| Formula | Functional | Result |
|---|---|---|
| tetragonal PtS(101) with an antiperovskite Sr3BiN(110) overlayer | r2SCAN+rVV10 with HSE06 band edges | band offset VBM(Sr3BiN) − VBM(PtS) 1.01 eV; band offset CBM(Sr3BiN) − CBM(PtS) 0.173 eV |
| I-43d Bi4Ge3O12(110) on Fm-3m Rb2S(110) | r2SCAN+rVV10 with HSE06 band edges | band offset VBM(Bi4Ge3O12) − VBM(Rb2S) -1.38 eV; band offset CBM(Bi4Ge3O12) − CBM(Rb2S) 0.239 eV |